Simulation summary

r²SCAN+SOC gives BiCHf2(11-20) surface [No. 194] (film thickness 6.8 Å) (remark: doubtful) a N(E) within ~0.2 eV of E_F of 0.521 states/eV per atom.

SCAN+rVV10 gives LaGeI [P-3m1] a N(E) within ~0.2 eV of E_F of 0.312 states/eV per atom.